First-principles data

[DFT (r2SCAN)] ScPd4In3 (space group I4/mmm): electrons per atom (filled shells, Sc 3d) = 1.7, band centre from the Fermi level (filled shells, Sc 3d) = -2.55 eV, electrons per atom (filled shells, Pd 4d) = 9.4, band centre from the Fermi level (filled shells, Pd 4d) = -3.34 eV, electrons per atom (filled shells, In 5s) = 1.0, band centre from the Fermi level (filled shells, In 5s) = -6.52 eV